| Compound | Space group | Method | Result |
|---|---|---|---|
| Sc3NiRu2In3 | P-62m | DFT (r2SCAN) | scandium 3d density of states at the Fermi energy per eV per scandium atom 0.83; nickel 3d density of states at the Fermi energy per eV per nickel atom 0.53; ruthenium 4d density of states at the Fermi energy per eV per ruthenium atom 0.83; indium 5s density of states at the Fermi energy per eV per indium atom 0.046; indium 5p density of states at the Fermi energy per eV per indium atom 0.64 |
| tetragonal AlZn3Au4La2 | P-4m2 | DFT (r2SCAN) | lanthanum 5d density of states at the Fermi energy per eV per lanthanum atom 1.36; lanthanum 4f density of states at the Fermi energy per eV per lanthanum atom 0.13; gold 5d density of states at the Fermi energy per eV per gold atom 0.075; zinc 3d density of states at the Fermi energy per eV per zinc atom 0.011; aluminum 3p density of states at the Fermi energy per eV per aluminum atom 0.65 |
| tetragonal SnGa3Au4Sr2 | P-4m2 | DFT (r2SCAN) | strontium 4d density of states at the Fermi energy per eV per strontium atom 0.43; gold 5d density of states at the Fermi energy per eV per gold atom 0.099; gallium 4s density of states at the Fermi energy per eV per gallium atom 0.073; gallium 4p density of states at the Fermi energy per eV per gallium atom 0.53; tin 5s density of states at the Fermi energy per eV per tin atom 0.058; tin 5p density of states at the Fermi energy per eV per tin atom 0.34 |
| orthorhombic Sn3Se3S | Cmcm | r2SCAN+rVV10 | tin 5s density of states at the Fermi energy per eV per tin atom 0.27; tin 5p density of states at the Fermi energy per eV per tin atom 0.15; selenium 4p density of states at the Fermi energy per eV per selenium atom 0.41; sulfur 3p density of states at the Fermi energy per eV per sulfur atom 0.36 |
| tetragonal InZn2Rh4Ti | P4/mmm | DFT (r2SCAN) | titanium 3d density of states at the Fermi energy per eV per titanium atom 0.26; rhodium 4d density of states at the Fermi energy per eV per rhodium atom 0.25; zinc 3d density of states at the Fermi energy per eV per zinc atom 0.006; indium 5s density of states at the Fermi energy per eV per indium atom 0.009; indium 5p density of states at the Fermi energy per eV per indium atom 0.11 |
| Tl7SbH12 | Pm | DFT (r2SCAN) | thallium 6s density of states at the Fermi energy per eV per thallium atom 0.055; thallium 6p density of states at the Fermi energy per eV per thallium atom 0.40; antimony 5s density of states at the Fermi energy per eV per antimony atom 0.043; antimony 5p density of states at the Fermi energy per eV per antimony atom 0.22; hydrogen 1s density of states at the Fermi energy per eV per hydrogen atom 0.002 |
| orthorhombic AuIr5Y6 | Cmmm | DFT (r2SCAN) | yttrium 4d density of states at the Fermi energy per eV per yttrium atom 0.30; iridium 5d density of states at the Fermi energy per eV per iridium atom 0.43; gold 5d density of states at the Fermi energy per eV per gold atom 0.094 |
| monoclinic Ca7Si3N2 | P2/m | DFT (r2SCAN) | calcium 3d density of states at the Fermi energy per eV per calcium atom 0.096; silicon 3p density of states at the Fermi energy per eV per silicon atom 0.41; nitrogen 2p density of states at the Fermi energy per eV per nitrogen atom 0.041 |
| LaCoSi3 | Cmmm | DFT (r2SCAN) | lanthanum 5d density of states at the Fermi energy per eV per lanthanum atom 0.47; lanthanum 4f density of states at the Fermi energy per eV per lanthanum atom 0.053; cobalt 3d density of states at the Fermi energy per eV per cobalt atom 0.90; silicon 3p density of states at the Fermi energy per eV per silicon atom 0.20 |
| CsCl-type AgLa | - | DFT (r2SCAN) | lanthanum 5d density of states at the Fermi energy per eV per lanthanum atom 1.02; lanthanum 4f density of states at the Fermi energy per eV per lanthanum atom 0.12; silver 4d density of states at the Fermi energy per eV per silver atom 0.065 |
| hexagonal Sn6Fe6Sc | P6/mmm | DFT (r2SCAN) | scandium 3d density of states at the Fermi energy per eV per scandium atom 1.16; iron 3d density of states at the Fermi energy per eV per iron atom 0.52; tin 5s density of states at the Fermi energy per eV per tin atom 0.038; tin 5p density of states at the Fermi energy per eV per tin atom 0.17 |
| SrPdAs | P-6m2 | DFT (r2SCAN) | strontium 4d density of states at the Fermi energy per eV per strontium atom 0.26; palladium 4d density of states at the Fermi energy per eV per palladium atom 0.48; arsenic 4s density of states at the Fermi energy per eV per arsenic atom 0.021; arsenic 4p density of states at the Fermi energy per eV per arsenic atom 0.74 |
| tetragonal GaZn3Cu4La2 | P-4m2 | DFT (r2SCAN) | lanthanum 5d density of states at the Fermi energy per eV per lanthanum atom 1.29; lanthanum 4f density of states at the Fermi energy per eV per lanthanum atom 0.092; copper 3d density of states at the Fermi energy per eV per copper atom 0.10; zinc 3d density of states at the Fermi energy per eV per zinc atom 0.010; gallium 4s density of states at the Fermi energy per eV per gallium atom 0.042; gallium 4p density of states at the Fermi energy per eV per gallium atom 0.56 |
| tetragonal Ga3Cu4PdLa2 | P-4m2 | DFT (r2SCAN) | lanthanum 5d density of states at the Fermi energy per eV per lanthanum atom 0.90; lanthanum 4f density of states at the Fermi energy per eV per lanthanum atom 0.11; palladium 4d density of states at the Fermi energy per eV per palladium atom 0.27; copper 3d density of states at the Fermi energy per eV per copper atom 0.15; gallium 4s density of states at the Fermi energy per eV per gallium atom 0.055; gallium 4p density of states at the Fermi energy per eV per gallium atom 0.77 |
| cubic RuUK2O6 | Fm-3m | DFT (r2SCAN) | uranium 6d density of states at the Fermi energy per eV per uranium atom 0.023; uranium 5f density of states at the Fermi energy per eV per uranium atom 0.67; ruthenium 4d density of states at the Fermi energy per eV per ruthenium atom 1.23; oxygen 2p density of states at the Fermi energy per eV per oxygen atom 0.072 |
| trigonal IrPdSbO6 | P-31c | DFT (r2SCAN) | palladium 4d density of states at the Fermi energy per eV per palladium atom 0.22; iridium 5d density of states at the Fermi energy per eV per iridium atom 0.93; antimony 5s density of states at the Fermi energy per eV per antimony atom 0.027; antimony 5p density of states at the Fermi energy per eV per antimony atom 0.025; oxygen 2p density of states at the Fermi energy per eV per oxygen atom 0.15 |
| Y6Sn2AsTe3 | C2/m | r2SCAN+rVV10 | tellurium 5p density of states at the Fermi energy per eV per tellurium atom 0.054 |
| Y3Ga2Sn2 | Immm | DFT (r2SCAN) | yttrium 4d density of states at the Fermi energy per eV per yttrium atom 0.98; gallium 4s density of states at the Fermi energy per eV per gallium atom 0.026; gallium 4p density of states at the Fermi energy per eV per gallium atom 0.23; tin 5s density of states at the Fermi energy per eV per tin atom 0.011; tin 5p density of states at the Fermi energy per eV per tin atom 0.16 |
| rhombohedral Co2K3Br8 | R-3m | r2SCAN+U+rVV10 | cobalt 3d density of states at the Fermi energy per eV per cobalt atom 0.34; bromine 4p density of states at the Fermi energy per eV per bromine atom 0.82 |
| orthorhombic In4CuLa | Cmcm | DFT (r2SCAN) | lanthanum 5d density of states at the Fermi energy per eV per lanthanum atom 0.49; lanthanum 4f density of states at the Fermi energy per eV per lanthanum atom 0.12; copper 3d density of states at the Fermi energy per eV per copper atom 0.073; indium 5s density of states at the Fermi energy per eV per indium atom 0.080; indium 5p density of states at the Fermi energy per eV per indium atom 0.21 |
| tetragonal Zn4AgY5 | P4/mmm | DFT (r2SCAN) | yttrium 4d density of states at the Fermi energy per eV per yttrium atom 1.29; silver 4d density of states at the Fermi energy per eV per silver atom 0.049; zinc 3d density of states at the Fermi energy per eV per zinc atom 0.022 |
| Sr2CuGe2 | C2/m | DFT (r2SCAN) | strontium 4d density of states at the Fermi energy per eV per strontium atom 0.42; copper 3d density of states at the Fermi energy per eV per copper atom 0.16; germanium 4s density of states at the Fermi energy per eV per germanium atom 0.010; germanium 4p density of states at the Fermi energy per eV per germanium atom 0.66 |
| cubic GaAuPdMg | F-43m | DFT (r2SCAN) | palladium 4d density of states at the Fermi energy per eV per palladium atom 0.22; gold 5d density of states at the Fermi energy per eV per gold atom 0.080; gallium 4s density of states at the Fermi energy per eV per gallium atom 0.11; gallium 4p density of states at the Fermi energy per eV per gallium atom 0.46 |
| orthorhombic Ir5RuY6 | Immm | DFT (r2SCAN) | yttrium 4d density of states at the Fermi energy per eV per yttrium atom 0.15; ruthenium 4d density of states at the Fermi energy per eV per ruthenium atom 0.38; iridium 5d density of states at the Fermi energy per eV per iridium atom 0.31 |
| orthorhombic PtIrCa2Ge4 | Amm2 | DFT (r2SCAN) | calcium 3d density of states at the Fermi energy per eV per calcium atom 0.24; iridium 5d density of states at the Fermi energy per eV per iridium atom 0.45; platinum 5d density of states at the Fermi energy per eV per platinum atom 0.21; germanium 4s density of states at the Fermi energy per eV per germanium atom 0.068; germanium 4p density of states at the Fermi energy per eV per germanium atom 0.30 |
| orthorhombic RhTi7 | Immm | DFT (r2SCAN) | titanium 3d density of states at the Fermi energy per eV per titanium atom 1.02; rhodium 4d density of states at the Fermi energy per eV per rhodium atom 0.34 |
| tetragonal PdCoNb2 | P4/mmm | DFT (r2SCAN) | niobium 4d density of states at the Fermi energy per eV per niobium atom 0.91; cobalt 3d density of states at the Fermi energy per eV per cobalt atom 0.36; palladium 4d density of states at the Fermi energy per eV per palladium atom 0.16 |
| orthorhombic CuPd8Ge2 | Immm | DFT (r2SCAN) | palladium 4d density of states at the Fermi energy per eV per palladium atom 0.30; copper 3d density of states at the Fermi energy per eV per copper atom 0.29; germanium 4s density of states at the Fermi energy per eV per germanium atom 0.091; germanium 4p density of states at the Fermi energy per eV per germanium atom 0.37 |
| Pt5CuZn4 | P4/mmm | DFT (r2SCAN) | platinum 5d density of states at the Fermi energy per eV per platinum atom 0.23; copper 3d density of states at the Fermi energy per eV per copper atom 0.21; zinc 3d density of states at the Fermi energy per eV per zinc atom 0.009 |
| orthorhombic Pd2YSi | Pnma | DFT (r2SCAN) | yttrium 4d density of states at the Fermi energy per eV per yttrium atom 0.49; palladium 4d density of states at the Fermi energy per eV per palladium atom 0.16; silicon 3p density of states at the Fermi energy per eV per silicon atom 0.35 |
| trigonal PdSrBa | P3m1 | r2SCAN+rVV10 | barium 5d density of states at the Fermi energy per eV per barium atom 0.40; strontium 4d density of states at the Fermi energy per eV per strontium atom 0.31; palladium 4d density of states at the Fermi energy per eV per palladium atom 0.029 |
| tetragonal Sn2In2Ba | I4/mmm | DFT (r2SCAN) | barium 5d density of states at the Fermi energy per eV per barium atom 0.43; indium 5s density of states at the Fermi energy per eV per indium atom 0.11; indium 5p density of states at the Fermi energy per eV per indium atom 0.23; tin 5s density of states at the Fermi energy per eV per tin atom 0.084; tin 5p density of states at the Fermi energy per eV per tin atom 0.41 |